First-principles data

Q: What does r2SCAN give for HfTaB4 (hafnium tantalum boride) (P6/mmm)?
A: The V/N is 9.5 Å3/atom.

Task: estimate the r2SCAN+rVV10 result for Sc3Bi2Te (scandium bismuth telluride) (C2/m).
Answer: ρ_calc 7.17 g/cc, energy above the convex hull of competing phases 20 meV/atom, cohesive energy 4.39 eV atom⁻¹ and D(EF) 0.39 per eV per atom

Task: estimate the r2SCAN for the defects, against the other code's G0W0 band edges result for spinel ZnGa2O4.
Answer: p-type doping limit above the G0W0 VBM 2.62 eV and n-type doping limit below the G0W0 CBM -0.41 eV

Task: estimate the HSE06 (on a learned potential's structures, which DFT didn't relax again where its forces were small, with any size correction from that potential's own relaxations, and in HSE06's lattice) result for SrLa2O4 (strontium lanthanum oxide) (Fd-3m).
Answer: lowest barrier to long-range interstitial Cu migration with the HSE06 hybrid functional 0.38 eV

In the lab, Cd2P2Se6 (R-3) shows a density of 5.2 g/cm³ (rhombohedral, calculated from X-ray cell).
Q: What does r2SCAN+rVV10 give for Cd2P2Se6 (R-3)?
A: The ρ_calc is 5.09 g/cc, the energy above the convex hull of competing phases is -88 meV/atom and the cohesive energy is 3.01 eV atom⁻¹.

Task: estimate the r2SCAN result for Sc7TaW12O48 (P1) (remark: the magnetic order is undecided).
Answer: net magnetization 0.03 μ_B/atom

Q: What does r2SCAN give for the (11-1) face of Cs3YTe3 (cesium yttrium telluride) (C2/m)?
A: The VBM depth below vacuum is 3.97 eV.

Q: What does r2SCAN (on a learned potential's structures, which DFT didn't relax again where its forces were small, with any size correction from that potential's own relaxations) give for La2CoO4 (lanthanum cobalt oxide) (P4_2/ncm) (ion: O, by: vacancy, directions: 1) (remark: here with no correction for the supercell's size)?
A: The Em(V_O) along the lowest-barrier path is 1.04 eV.

Q: What does r2SCAN+U give for the (010) face of CaLaCrMoO6 (Pc)?
A: The ΔE_H* (anion site) is -0.87 eV.

Q: What does r2SCAN give for the Ho-Ni-Ga compound HoNi5Ga7 (Imm2)?
A: The V/N is 13.7 Å3/atom.

Task: estimate the r2SCAN+rVV10 result for Zr3O2 (R-3c).
Answer: net magnetization 0.00 μ_B/atom

Q: What does r2SCAN give for Bi12NiIn3O28 (bismuth nickel indium oxide) (P1)?
A: The formation energy from the elements is -1.23 eV atom⁻¹.

Q: What does HSE06, as a correction to r2SCAN+rVV10 give for the (10-11) face of GdBN2 (R-3c) (against: InP)?
A: The HSE06 ionization potential is 5.76 eV and the electron affinity χ calculated with HSE06 is 2.47 eV.

Q: What does r2SCAN+rVV10 give for the (001) face of alpha-BaZn2As2?
A: The specific surface energy is 0.83 J/m^2.

Task: estimate the r2SCAN+rVV10 result for a F interstitial defect (F_i) in MgZn2Te3 (magnesium zinc telluride) (Cc).
Answer: V(host + one F atom) − V(host) -0.8 Å^3 and F-induced change in net cell magnetic moment (one atom added) 0.00 Bohr magnetons

Q: What does r2SCAN give for the (11-21) face of Hf3Cu4Ge2 (hafnium copper germanide) (P-62m)?
A: The non-dissociative H2O adsorption energy with the r2SCAN functional is -1.20 eV.